DFT results

According to HSE06, an atomically thin sheet of orthorhombic WMoSeTe₃ (No. 31) (2L) has a calculated E_g (direct) of 1.259 eV.